First-principles data

Task: estimate the r2SCAN+rVV10 result for NbMo2O6 (P42/mnm).
Answer: energy of formation -2.34 eV per atom